Simulation summary

Nb4O10Sr (P1, triclinic)
functional: r²SCAN
net moment: 0.0 μB per atom

Co5Fe (P-3m1, trigonal)
functional: r²SCAN
net moment: 2.1 μB per atom